| crystal | case | functional | remark | electron barrier with polarization pointing away from the electrode minus that with it pointing toward the electrode [eV] |
|---|---|---|---|---|
| wurtzite-phase AlN(0001) capacitor with NiO2-terminated LaNiO3(001) top and bottom electrodes shorted together | 8 cation planes thick, cubic perovskite LaNiO3 strained to fit the film, single domain | RPBE on r2SCAN+rVV10 geometries | the same calculation in r2SCAN+rVV10 missed its lab check; an electrode reconstructed; an interface reacted; sensitive to spin; includes any change in the interface's bonding | -0.15 |